First-principles data

When the (11-20) surface of KCuTe (P-6m2) (11.0 Å film) is calculated with r2SCAN meta-GGA, the electron affinity χ is 2.4 eV.
When Co3Ni2(10-11) surface (#166) (8.5 Å thick film) is calculated with DFT-LDA, the electronic DOS in a window of about ±0.2 eV centered on the Fermi energy is 1.228 states/eV per atom, the spin polarization ratio near the Fermi energy is -72.50 % and the highest spin moment of any atom is 1.831 Bohr magnetons.